ωB97M-V//ωB97X-D3(BJ) gives gaseous IrCl3Br (name: bromotrichloroiridium) (remark: a ground state's spin is unsure) a ground state multiplicity M of 4.